Computed values

LaPtAgAl5 [Imm2]
functional: r²SCAN
platinum electric field gradient (V_zz): 5.99 ×10²¹ V/m²
Pt quadrupolar asymmetry parameter η_Q: 0.47

AuCl₂I₃Rb₆ [C2/m, No. 12]
functional: r²SCAN+rVV10
gold electric field gradient (V_zz): -2.90 ×10²¹ V/m²
Au quadrupolar asymmetry parameter η_Q: 0.55
magnitude of the Au quadrupole coupling constant: 38.4 MHz
max. NQR freq. (Au): 20.1 MHz

H₆Li₂PdPt [R3̄, No. 148]
functional: r²SCAN
platinum electric field gradient (V_zz): 0.10 ×10²¹ V/m²
Pt quadrupolar asymmetry parameter η_Q: 0.00

HgPb₂Tl₂ [I4/mmm, No. 139]
functional: r²SCAN
mercury electric field gradient (V_zz): -2.18 ×10²¹ V/m²
Hg quadrupolar asymmetry parameter η_Q: 0.00
magnitude of the Hg quadrupole coupling constant: 20.4 MHz
max. NQR freq. (Hg): 10.2 MHz

GaLuPt [Pnma, No. 62]
functional: r²SCAN
platinum electric field gradient (V_zz): 29.6 ×10²¹ V/m²
Pt quadrupolar asymmetry parameter η_Q: 0.35

Ca4PtZn3 [Pmm2]
functional: r²SCAN
platinum electric field gradient (V_zz): -14.6 ×10²¹ V/m²
Pt quadrupolar asymmetry parameter η_Q: 0.96

CaIrK₃O₆ [R3̄c, No. 167]
functional: r²SCAN
iridium electric field gradient (V_zz): 4.40 ×10²¹ V/m²
Ir quadrupolar asymmetry parameter η_Q: 0.00
magnitude of the Ir quadrupole coupling constant: 86.7 MHz
max. NQR freq. (Ir): 43.4 MHz

Ba4AgAu [P4/mmm]
functional: r²SCAN
barium electric field gradient (V_zz): -2.01 ×10²¹ V/m²
magnitude of the Ba quadrupole coupling constant: 11.5 MHz
max. NQR freq. (Ba): 5.98 MHz
silver electric field gradient (V_zz): -0.80 ×10²¹ V/m²

Mg₂Sr₃ [R3̄c, No. 167]
functional: r²SCAN
strontium electric field gradient (V_zz): -1.09 ×10²¹ V/m²
Sr quadrupolar asymmetry parameter η_Q: 0.73
magnitude of the Sr quadrupole coupling constant: 8.03 MHz
max. NQR freq. (Sr): 1.28 MHz
magnesium electric field gradient (V_zz): -0.18 ×10²¹ V/m²
Mg quadrupolar asymmetry parameter η_Q: 0.30

Ni₂Pt₅Rh [Pbam, No. 55]
functional: r²SCAN
nickel electric field gradient (V_zz): 2.43 ×10²¹ V/m²
magnitude of the Ni quadrupole coupling constant: 9.52 MHz
max. NQR freq. (Ni): 5.29 MHz
Rh quadrupolar asymmetry parameter η_Q: 0.00

RbPtGe2 [Cmcm]
functional: r²SCAN
platinum electric field gradient (V_zz): 20.5 ×10²¹ V/m²
Pt quadrupolar asymmetry parameter η_Q: 0.09

Ir₂Ni₆V [C2/m, No. 12]
functional: r²SCAN
iridium electric field gradient (V_zz): -9.40 ×10²¹ V/m²
Ir quadrupolar asymmetry parameter η_Q: 0.33

Ga₂Pt₃Y [P6/mmm, No. 191]
functional: r²SCAN
platinum electric field gradient (V_zz): 8.05 ×10²¹ V/m²
Pt quadrupolar asymmetry parameter η_Q: 0.59

CrCu₂Pt₃ [Cmmm, No. 65]
functional: r²SCAN
chromium electric field gradient (V_zz): -0.24 ×10²¹ V/m²
Cr quadrupolar asymmetry parameter η_Q: 0.22
magnitude of the Cr quadrupole coupling constant: 0.873 MHz
max. NQR freq. (Cr): 0.440 MHz

AuPtTi₂ [P4/mmm, No. 123]
functional: r²SCAN
platinum electric field gradient (V_zz): -11.9 ×10²¹ V/m²
Pt quadrupolar asymmetry parameter η_Q: 0.00

AuSbSe3 [C2/m]
functional: r²SCAN+rVV10
gold electric field gradient (V_zz): 15.1 ×10²¹ V/m²
Au quadrupolar asymmetry parameter η_Q: 0.33
magnitude of the Au quadrupole coupling constant: 200 MHz
max. NQR freq. (Au): 102 MHz